crystal  space group  case  functional  remark  result
Ba3NiO4  R-3c  Ti_Ni defect, 1/4 substitution  BEEF-vdW  -  total spin magnetic moment of the cell 6 μ_B
CsCdVCl6  P312  neutral Cl interstitial, 27-atom cell  TASK  -  calculated highest occupied to lowest unoccupied eigenvalue gap 0.093 eV
Sc3As2Te  P63/mmc  Se_Te defect, 1/8 substitution  r2SCAN+SOC  doubtful: it includes the strain energy of another functional's geometry  substitutional energy -0.78 eV
BaRu2O8  C2/m  -  GGA-PBEsol  -  formation energy from the elements -1.20 eV atom⁻¹
Mg2TaN3  C2/m  (010) slab, 9.2 Å thick layer  WC  -  CBM depth below vacuum 4.04 eV
WN2  Fd-3m  Ta substituting for W, 1 in 8  PET-OMat-S (machine-learned potential)  -  substitutional energy -0.52 eV
YAgAl4Ge2  R-3m  (10-10) slab, 6.1 Å thick layer  r²SCAN  -  surface formation energy 1.23 J/m^2
Ru2Co3Ni  P3m1  -  HSE06  doubtful: the cells may be in different spin or electronic states, so their differences needn't come from the stated change  net spin moment 1.14 μB/atom
In6GaSb7  P1  neutral In vacancy (site 2 of 6), 28-atom cell, from the pure elements  PET-MAD-S 1.6 (machine-learned potential)  -  defect formation energy 2.70 eV
TlSe-type InGaSe2  I4/mcm  (100) slab, 8.1 Å thick layer  LDA  -  work function Φ 5.15 eV
BaCu2Te2  Pnma  -  HSE06  -  calculated lowest direct band-gap energy E_dir 1.356 eV
Ca2MnNi3As4  C222  La_Ca defect, 1/6 substitution  LDA  -  density of states N(E) averaged over approximately E_F ± 0.4 eV 0.476 states/eV per atom; spin polarization P close to the Fermi level 0.69 %; total spin magnetic moment of the cell 11.08 μ_B; largest local spin magnetic moment μ_spin 3.740 μ_B